[Stillinger-Weber (force field)] Hg₅CdTe₆ in P3m1: lowest zone-centre optic mode frequency (negative when imaginary) = 18.98 1/cm
[rVV10] ZrOHI in R3̄m, at 4 GPa: lowest zone-centre optic mode frequency (negative when imaginary) = 60.63 1/cm